DFT results

With r2SCAN + SOC, we obtain for MnPd6V2 in C2/m a μ_orb of V (spins ∥ [1 0 −0.23]) of 0.010 μ_B, a μ_orb of Mn (spins ∥ [1 0 −0.23]) of 0.014 μ_B, a V orbital moment for magnetization along the b axis of 0.006 μ_B and a Mn orbital moment for magnetization along the b axis of 0.014 μ_B. With r2SCAN meta-GGA, we obtain for CaNNi in P4/mmm a Bader partial charge averaged over Ca sites of 1.44 e, a Bader partial charge averaged over Ni sites of 0.06 e and a Bader partial charge averaged over N sites of -1.50 e. With r2SCAN+U, we obtain for CoMgO4Pd in Imma a one-dimensional r.m.s. amplitude of vibration of magnesium atoms at 298 K of 0.075 angstrom, a one-dimensional r.m.s. amplitude of vibration of cobalt atoms at 298 K of 0.072 angstrom, a one-dimensional r.m.s. amplitude of vibration of palladium atoms at 298 K of 0.056 angstrom and a one-dimensional r.m.s. amplitude of vibration of oxygen atoms at 298 K of 0.076 angstrom. With HSE06 + SOC, we obtain for holes in Ba2Ca2As2O in I4/mmm a maximum PF/τ at 600 K with a Seebeck coefficient of at least 100 μV/K in magnitude of 9.6 ×10¹⁰ W/(m K² s) and a maximum PF/τ at 900 K with a Seebeck coefficient of at least 100 μV/K in magnitude of 22 ×10¹⁰ W/(m K² s). Calculations on Ca3Ge in P21/m with r2SCAN meta-GGA yield a PDOS(E_F) of calcium 3d orbitals per eV per atom of Ca of 0.053, a PDOS(E_F) of germanium 4s orbitals per eV per atom of Ge of 0.004 and a PDOS(E_F) of germanium 4p orbitals per eV per atom of Ge of 0.022. Calculations on Zr(C2O4)(OH)2 in C2/c (calculated at 300 K) with r2SCAN meta-GGA yield a median phonon MFP for thermal transport of 26 nm and a median heat-carrier lifetime of 7.4 ps. Calculations on Al4Co3Zn in P4/mmm with r2SCAN + SOC yield a magnetocrystalline anisotropy constant of 0.034 MJ/m³ and an E_MCA of 0.0069 meV per magnetic atom. With HSE06 + SOC, we obtain for AgFSeSr in P4/nmm an intrinsic electrical conductivity divided by the relaxation time at 900 K of 2.7e-05 ×10¹⁸ per Ω m s.